Computed values

Formula & System & Method & Remark & Result \\
\hline
monolayer of WS2 & one impact of a neutral 25 eV Ar atom, incident along the normal, aimed at a point 0.1 Å from the middle of the widest gap between the top atoms, on a line that passes 1.73 Å from S at the top and 1.87 Å from S at the top, slab at 0 K, depths below the host's highest atom, negative above it & r2SCAN molecular dynamics & one trajectory, not a mean & potential energy gain after 80.7 fs 20.19 eV; potential energy gain after 164.4 fs 16.90 eV; potential energy gain after 195.8 fs 7.88 eV; potential energy gain after 204.8 fs 7.19 eV; potential energy gain after 222.1 fs 5.16 eV; potential energy gain after 265.1 fs 6.70 eV \\
monolayer WSe$_{2}$ & one impact of a neutral 25 eV Xe atom, incidence angle 0°, b = 0.51 Å from the topmost Se and b = 1.48 Å from W 1.7 Å below the top, T$_{slab}$ = 0 K, depth below the uppermost host atom, negative above & r2SCAN molecular dynamics & one trajectory, not a mean & potential energy gain after 75.3 fs 15.47 eV; potential energy gain after 119.7 fs 13.18 eV; potential energy gain after 161.7 fs 15.40 eV; potential energy gain after 203.7 fs 14.95 eV; potential energy gain after 239.7 fs 16.37 eV; potential energy gain after 281.7 fs 15.03 eV \\
initially bare Ge(100), with buckled dimers (p(2×2)), then modified (added F: 12.5 per nm²) & recoil ejection of GeF from the surface, kick along the outward normal to the group GeF as a whole, which has 2 Ge-Ge and 2 Ge-F bonds to the surface and whose Ge lies 1.73 Å below the highest atom, 1.28 nm² cell at 0 K, one trajectory after a recoil of 5.754 eV & r2SCAN molecular dynamics & - & potential energy gain after 147.75 fs 3.60 eV; potential energy gain after 177.17 fs 3.92 eV \\
F/SiO$_{2}$(101) (α-cristobalite, F coverage 4.9 nm⁻²) & recoil ejection of SiF from the surface, kick 50° from the outward normal at a random open azimuth to the group SiF as a whole, which has 3 Si-O bonds to the surface and whose Si lies 1.45 Å below the highest atom, 1.63 nm² cell at 0 K, one trajectory after a recoil of 29.55 eV & r2SCAN molecular dynamics & - & potential energy gain after 7.44 fs 5.55 eV; potential energy gain after 17.27 fs 12.05 eV; potential energy gain after 28.75 fs 14.34 eV; potential energy gain after 40.65 fs 14.92 eV; potential energy gain after 55.91 fs 16.79 eV; potential energy gain after 71.71 fs 18.49 eV \\
GaN(10-10), with one F on each top Ga and one H on each top N & recoil ejection of GaF from the surface, kick along the outward normal to the group GaF as a whole, which has 3 Ga-N bonds to the surface and whose Ga lies 1.60 Å below the highest atom, 0.99 nm² cell at 0 K, one trajectory after a recoil of 11.17 eV & r2SCAN molecular dynamics & - & potential energy gain after 11.8 fs 1.31 eV; potential energy gain after 22.3 fs 3.30 eV; potential energy gain after 35.8 fs 5.71 eV; potential energy gain after 53.8 fs 7.17 eV; potential energy gain after 77.8 fs 8.34 eV; potential energy gain after 115.3 fs 8.34 eV \\
initially clean Al(111) with 14.5 H atoms added per nm² & recoil ejection of AlH from the surface, 4.146 eV center-of-mass recoil of AlH along the outward normal, with its Al atom 1.58 Å below the highest atom and 3 Al-H bonds to the substrate, cell area 0.83 nm², T = 0 K, one trajectory & r2SCAN molecular dynamics & - & potential energy gain after 116.72 fs 2.97 eV; potential energy gain after 141.55 fs 3.14 eV \\
Mo(110), with half a layer of O in threefold hollows (2×1) & one impact of a neutral 50 eV Ar atom, incident along the normal, on a line that passes 0.97 Å from Mo 0.1 Å below the top and 1.70 Å from Mo at the top, slab at 0 K, depths below the host's highest atom, negative above it & r2SCAN molecular dynamics & one trajectory, not a mean & potential energy gain after 23 fs 25.88 eV; potential energy gain after 32.4 fs 17.39 eV; potential energy gain after 60 fs 22.97 eV; potential energy gain after 73.2 fs 23.39 eV; potential energy gain after 86.1 fs 26.80 eV; potential energy gain after 111.7 fs 32.23 eV \\
TiN(100) partially O-substituted on the N sublattice at 8.4 per nm², initially bare & recoil ejection of TiO3 from the surface, Ti at z$_{top}$ − 0.36 Å (z$_{top}$ = highest atom), TiO$_{3}$ kicked as one unit along the outward normal with its shared ligands, bonded to the surface via 2 Ti-N and 12 O-Ti, A = 0.71 nm², T = 0 K, 23.21 eV recoil, single trajectory & r2SCAN molecular dynamics & - & potential energy gain after 7.99 fs 2.15 eV; potential energy gain after 16.32 fs 5.09 eV; potential energy gain after 24.79 fs 7.43 eV; potential energy gain after 34.92 fs 9.45 eV; potential energy gain after 47.18 fs 10.63 eV; potential energy gain after 60.99 fs 12.87 eV \\
β-Si$_{3}$N$_{4}$(0001) (clean, reconstructed surface) & one impact of a neutral 25 eV Ar atom, normal incidence, impact parameters 0.67 Å to N (0.5 Å deep) and 1.64 Å to Si (0.9 Å deep), slab at 0 K, depth measured from the topmost host atom, positive inward & r2SCAN molecular dynamics & one trajectory, not a mean & potential energy gain after 1.2 fs 0.00 eV; potential energy gain after 7.1 fs 0.23 eV; potential energy gain after 13.1 fs 2.04 eV; potential energy gain after 19.7 fs 7.82 eV; potential energy gain after 21.2 fs 8.88 eV; potential energy gain after 29.4 fs 10.08 eV \\
uncovered W(100) substrate & one impact of a neutral 25 eV He atom, normal incidence, impact parameters 1.63 Å to top-layer W and 1.06 Å to W at depth 1.5 Å, slab at 0 K, depth measured from the topmost host atom, positive inward & r2SCAN molecular dynamics & one trajectory, not a mean & potential energy gain after 379.9 fs 11.46 eV \\
HCl-modified H-Si(111) (originally one H on each top Si, 0.9 HCl/nm² added) & recoil ejection of H from the surface, single trajectory, topmost H bonded to 1 surface Si atom and given 3.593 eV of kinetic energy along the outward normal, 1.15 nm² supercell, T = 0 K & r2SCAN molecular dynamics & - & potential energy gain after 2.18 fs 1.14 eV; potential energy gain after 5.1 fs 2.52 eV; potential energy gain after 9.62 fs 3.11 eV; potential energy gain after 15.06 fs 3.32 eV \\
hydroxylated monoclinic HfO2(001), with 7.6 bridging OH per nm², then modified (added HCl: 7.6 per nm²) & recoil ejection of HCl from the surface, centre-of-mass kick of 0.3624 eV on HCl away from the surface along its normal, no covalent bonding to the surface, Cl uppermost, 1.06 nm² cell, 0 K, single run & r2SCAN molecular dynamics & - & potential energy gain after 38.8 fs 0.07 eV; potential energy gain after 83.8 fs 0.16 eV; potential energy gain after 139.3 fs 0.22 eV \\